PBEsol+DMFT gives WTi2SiC4 (P3m1) a largest lasting moment of a d shell in the paramagnet of 0.098 μB and a largest instantaneous moment of a d shell of 1.493 μB.
PBEsol+DMFT gives a free-standing 2D crystal of PdP2S6 (C2) (1-layer-thick film) a largest lasting moment of a d shell in the paramagnet of 0.029 μB and a largest instantaneous moment of a d shell of 0.993 μB.
PBEsol+DMFT gives NiSbAs (Pmn21) a largest lasting moment of a d shell in the paramagnet of 0.059 μB, a largest instantaneous moment of a d shell of 1.003 μB and a mass enhancement of the quasiparticles of 1.110.
PBEsol+DMFT predicts that K(V) in L12 VPd3 (1 in every 8 substituted) has a largest lasting moment of a d shell in the paramagnet of 1.701 μB and a largest instantaneous moment of a d shell of 2.453 μB.